Ni6GaSi [P4/mmm]
functional: r2SCAN
ρ × λ (worst axis): 18.0 ×10⁻¹⁶ Ω m²
transport spin polarization: -3 %

Hf3Ru4Ga [R-3m]
functional: r2SCAN
ρ × λ (worst axis): 16.8 ×10⁻¹⁶ Ω m²

HfZr3Ru4 [Pmmm]
functional: r2SCAN
ρ × λ (worst axis): 19.4 ×10⁻¹⁶ Ω m²

Nb2Co3Ni3 [Pmmm]
functional: r2SCAN
ρ × λ (worst axis): 24.7 ×10⁻¹⁶ Ω m²
transport spin polarization: -4 %

Nb8PdGe2Sb4 [I-42m]
functional: r2SCAN
ρ × λ (worst axis): 23.5 ×10⁻¹⁶ Ω m²

La2Au3Al [Pmm2]
functional: r2SCAN
ρ × λ (worst axis): 25.3 ×10⁻¹⁶ Ω m²

ScHfCu2Sn2 [P3m1]
functional: r2SCAN
ρ × λ (worst axis): 25.7 ×10⁻¹⁶ Ω m²

1T-VS2 [P-3m1]
functional: r²SCAN+rVV10
ρ × λ (worst axis): 949 ×10⁻¹⁶ Ω m²
transport spin polarization: 18 %